Calculations on Be on Ga's site next to P on N's site in wurtzite GaN [P63mc] (charge 0, spin 1/2, about Cs symmetry, nucleus: Ga with 3 N at 1.92 to 1.93 Å and 1 P at 2.25 Å, 2.25 Å from the atom with the most spin) with PBEsol on HSE06 geometries (remark: the isotropic part lacks core polarization) yield a gallium-69 contact hyperfine constant of -29.7 MHz and a b(⁶⁹Ga) (axial hf term, A∥ = a + 2b) of 3.32 MHz.